Calculated properties

Q: What does PBEsol give for LaCo3B4O12 (#155) (under biaxial strain of +3% in the (0001) plane, other dimensions fixed)?
A: The calculated minimum vertical band gap is 0.523 eV.